Calculated properties

[RPBE//rev-vdW-DF2] reaction Rh(EtCp)(chd)* → Rh(chd)* + (EtCp)* on Rh(211) precovered with 7.9 O per nm², 1.78 nm² cell, chd: 1,3-cyclohexadiene (remark: a lower path may have been missed): energy of the transition state relative to the gas-phase reactant = 2.15 eV
[r2SCAN+rVV10//rev-vdW-DF2] reaction Mo(PhEt)2* → Mo(PhEt)* + PhEt* on Mo(111), PhEt: ethylbenzene (remark: the same calculation in rev-vdW-DF2 missed its lab check): energy of the transition state relative to the gas-phase reactant = -2.81 eV
[RPBE//rev-vdW-DF2] reaction SiH3N(CH3)2* → N(CH3)2* + SiH3* on Si-terminated PtSi(011) (axes b < a < c) precovered with 3.8 CH2CHCH2 per nm², in-plane cell area 1.58 nm² (remark: any barrier to entering the layer is left out): energy of the transition state relative to the gas-phase reactant = 1.57 eV
[rev-vdW-DF2] surface reaction HCOOH* → HCOO* + H* over Ru(0001) at a Me-amd coverage of 3.1 per nm², 1.59 nm² cell, Me-amd: N,N'-dimethylacetamidinate (remark: this method missed its lab check on clean surfaces' barriers; any barrier to entering the layer is left out): energy of the transition state relative to the gas-phase reactant = -0.40 eV
[rev-vdW-DF2] the reaction Ir(MeCp)(chd)* → Ir(cyclo[C(CH2)CHCHCHCH])(chd)* + H* on Ir(111) precovered with 5.6 CO per nm², 1.61 nm² cell, chd: 1,3-cyclohexadiene (remark: this method missed its lab check on clean surfaces' barriers; any barrier to entering the layer is left out): energy of the transition state relative to the gas-phase reactant = -0.32 eV